ZrTi2N3 [C2/m] by PBEsol → ΔH_f -1.92 eV atom⁻¹
La6As2SeS3 [C2/m], neutral point defect S_i, vs. pure elements, 36 atoms/cell by HSE06 (remark: doubtful: it includes the strain energy of another functional's geometry) → defect formation enthalpy ΔH_f -0.43 eV
Hf2Zr2CN [Cmmm], (100) surface, t_film = 15.1 Å by HSE06 (remark: doubtful: it includes the strain energy of another functional's geometry) → surface energy per unit area 2.21 J/m2
Hf2ZrAgN [P4/mmm], neutral point defect Hf_Zr, 30 atoms per supercell by PBEsol → density of states within about 0.4 eV of the Fermi energy 0.536 states/eV per atom
AlBiO4 [Cmmm], (100) surface, t_film = 13.0 Å by HISS+SOC → calculated E_g 0.00 eV
HfMoS2TeSe [Imm2] by LDA (remark: doubtful: it includes the strain energy of another functional's geometry) → ΔH_f -0.91 eV atom⁻¹
BaCaTiSe4 [P21/m] by PBEsol → volumetric mass density 4.582 g/cm³, average nearest-neighbor distance ⟨d_NN⟩ 2.564 angstrom, a-axis length 6.846 angstrom, b lattice parameter 6.863 angstrom, lattice parameter c 8.770 angstrom, conventional-cell β 107.8 °
Mg3La3PdIn2 [P-62m], (10-10) surface, t_film = 13.2 Å by r2SCAN → density of states within about 0.2 eV of the Fermi energy 1.063 states/eV per atom
RuCo2NiAl4 [P4/mmm] by HSE06 (remark: doubtful) → volume 12.3 A^3/atom
Hf2PbC MAX phase by rev-vdW-DF2 (remark: doubtful: it includes the strain energy of another functional's geometry) → ΔH_f -0.68 eV atom⁻¹
CuAu-type CuInS2, point defect Au_In, site fraction 1/8 by r2SCAN+D3(BJ)-ATM (remark: doubtful: the moment doesn't fit the electron count, so bands are partly filled on this k-mesh) → total spin magnetic moment of the cell 0.889 Bohr magnetons, maximum local spin moment 0.096 Bohr magnetons
ZrTiMn4, slab model of the (10-10) surface, thickness: approx. 12 Å by PBEsol → a-axis length 4.765 angstrom, b lattice parameter 7.907 angstrom, average nearest-neighbor distance ⟨d_NN⟩ 2.417 angstrom, thickness d from the bottommost to the topmost atom 11.28 angstrom